Simulation summary

Crystal & Space group & System & Theory & Remark & Substitution energy E$_{sub}$ [eV] \\
\hline
alpha-GeTe & R3m, rhombohedral & Sb replacing Te, +1% biaxial strain in the (0001) plane, 1/16 doping & DFT (PBEsol) & - & 0.66 \\
Heusler Co2MnSi & Fm-3m & Sn substituting for Si, 1 in 8 & SevenNet-l3i5 (machine-learned potential) & - & 1.48 \\
ordered PbSe$_{0.5}$Te$_{0.5}$ & R$\bar{3}$m, rhombohedral & Al replacing Pb, 1 in every 14 substituted & MACE-MPA-0 (machine-learned potential) & - & 0.34 \\
diamond cubic Si & Fd-3m & B substituting for Si, 1 in 32 & DFT (PBE) & - & 0.66 \\
Al$_{4}$CoCu$_{2}$Ir & Cmm2 & Fe replacing Co ($\mathrm{Fe_{Co}}$), 1 out of 4 & MACE-MPA-0 (machine-learned potential) & - & 0.49 \\
RuCuAl$_{4}$ & P4/nmm, tetragonal & Pt replacing Ru, 1 in every 4 substituted & DFT (PBE) & - & -1.69 \\
ordered In$_{0.5}$Ga$_{0.5}$P & Cm, monoclinic & As replacing P (site 2 of 6), 1 in every 18 substituted & AM05 & doubtful: it includes the strain energy of another functional's geometry & 0.14 \\
Ti$_{4}$C$_{3}$N & Pm$\bar{3}$m, cubic & F replacing N, 1 in every 4 substituted & DFT (r2SCAN) & - & -1.15 \\
moissanite-6H (SiC) & - & P replacing Si (site 2 of 3), 1 in every 24 substituted & DFT (PBE) & - & 1.78 \\
In$_{4}$Al$_{2}$As$_{5}$Sb & P1, triclinic & Ge replacing Al (site 1 of 2), 1 in every 4 substituted & DFT (LDA) & doubtful: it includes the strain energy of another functional's geometry & 1.43 \\
Cs$_{2}$SeBr$_{6}$ & Fm$\bar{3}$m, cubic & Ca replacing Cs, 1 in every 8 substituted & DFT (PBE) & doubtful: it includes the strain energy of another functional's geometry & -0.14 \\
InGaSSe & Cm & Cl substituting for S, 1 in 9 & SevenNet-l3i5+D3(BJ) (machine-learned potential) & doubtful: it relaxed to a cell whose proportions differ from the given one's by over 8% & -0.37 \\
MoSeTe & P$\bar{6}$m2, hexagonal & P replacing Se, 1 in every 8 substituted & DFT (LDA) & - & 0.96 \\
CuAlSi2O6 & C2/c & Ge substituting for Al, 1 in 4 & SevenNet-0 (machine-learned potential) & - & 4.74 \\
Ge3Si7 & Cm & Sn substituting for Ge (site 1 of 3), 1 in 9 & DFT (PBEsol) & - & 0.41 \\
Bi3SbSeTe5 & P1 & Sn substituting for Bi (next to 1 Se and 5 Te), 1 in 9 & r²SCAN+rVV10 & doubtful: it includes the strain energy of another functional's geometry & 0.20 \\